DFT results

compound & space group & method & theoretical density [g/cm³] & signed distance to the hull of all other phases (positive above) [meV per atom] & E_coh per atom [eV per atom] \\
\hline
MnSb2O6 & P-31m & r2SCAN & 5.99 & 41 & 4.47 \\